Computed values

BaLaRh4 (space group F-43m) was studied in r²SCAN, where its superconducting gap equals 0.14 meV, its London penetration depth equals 59 nm, its coherence length equals 430 nm, its Sommerfeld coefficient with phonon enhancement equals 14 mJ/(K² mol of formula units), its states of both spins at Fermi level equals 0.65 per eV per atom and its plasma energy equals 4.1 eV.

Within r²SCAN, NiTiP (space group Pnma) is found to have a superconducting gap of 0.051 meV, a London penetration depth of 110 nm, a coherence length of 570 nm, a Sommerfeld coefficient with phonon enhancement of 6.0 mJ/(K² mol of formula units), a states of both spins at Fermi level of 0.62 per eV per atom and a plasma energy of 2.2 eV.